DFT results

Compound, Symmetry, System, measured, Theory, Remark, Computed min. direct gap [eV]
Ruddlesden-Popper Cd2Cl7Rb3, -, -, -, HISS+SOC, -, 5.093
trigonal AgSe2Y(11-20) slab, "P-3m1, trigonal", 8.0 Å thick layer, -, LDA, -, 1.652
tetragonal Al4InSb5(100) slab, "I-4, tetragonal", 4.9 Å thick layer, -, r2SCAN, doubtful: the gap is so narrow that the bands may be crossed or inverted, 0.302
tetragonal Al2As5Ga3, "I-4m2, tetragonal", -, "Al0.40Ga0.60As (alloy, F-43m): band gap 1.92 eV (film, 296 K, band-edge photoluminescence peak energy, composition by AES)", HSE06, -, 1.829
Ba2Y2O5, C2/m, "(010) surface, 4.3 Å film", -, HSE12, -, 3.953
B4 magnesium sulfide(11-20) slab, -, 14.1 Å thick layer, -, HSE06, -, 4.527
AuHS, Aem2, "sheet, 3 layers", -, r2SCAN+D3(BJ), -, 2.068
rhombohedral AlGa3P3Sb, "R3m, rhombohedral", -, -, HSE06, -, 0.500